Computed values

r2SCAN predicts that a neutral missing Al atom in orthorhombic In3AlP3As (space group Pmm2) (32-atom simulation cell) (remark: doubtful: the moment doesn't fit the electron count, so bands are partly filled on this k-mesh) has a net spin moment of the cell of 1.889 μB and a largest spin moment on one atom of 0.379 μB. MACE-MPA-0 (machine-learned potential) gives orthorhombic V-Cr-Fe compound VCr7Fe (space group Fmm2) a formation energy of 0.03 eV/atom. HSE06 predicts that Sn on the Mg site in antifluorite dimagnesium carbide (1/32 substitution) has a calculated widest gap near the Fermi level of 1.255 eV and a calculated gap between filled and empty levels of 0.000 eV. r2SCAN predicts that Sn on the P site in trigonal BaNbP2O8 (space group P-3m1) (1/6 substitution) has a mean distance from the doped site to its 4 nearest neighbours of 2.199 Å and a change in volume per atom of 5.352 %. PBEsol gives the (11-20) surface of trigonal CrV2MoN4 (chromium vanadium molybdenum nitride) (space group P3m1) (4.1 Å thin film) a surface energy of 3.01 J/m2. r2SCAN predicts that the (001) surface of TiCo (space group Cmcm) (4.0 Å film) has a surface energy of 2.27 J/m2. HSE06+D3 predicts that P8Se11S (space group P1) has a mean distance from Se to its 2 nearest neighbours of 2.275 Å. vdW-DF-cx predicts that Ge on the Al site in cubic aluminium fluoride (1/16 substitution) (remark: doubtful: it includes the strain energy of another functional's geometry) has a substitution energy of 7.30 eV. PBEsol gives rhombohedral ordered W1.5Mo1.5Al (space group R32) (remark: without LO-TO splitting) a highest zone-center phonon of 354 cm-1. HISS gives Ga substituting for Pt in Sr2TiPtO6 (space group I4/m) (1 in 4) (remark: doubtful) a net spin moment of the cell of 1 μB. HLE17 predicts that Bi on the Cd site in orthorhombic ordered Cd0.25Hg0.75S (space group Pmn21) (1/4 substitution) has a calculated widest gap near the Fermi level of 1.109 eV and a calculated gap between filled and empty levels of 0.000 eV. r2SCAN gives a neutral V vacancy (site 2 of 2) in TiV2MoN4 (space group P3m1) (32-atom cell, from the pure elements) a formation energy of 2.36 eV.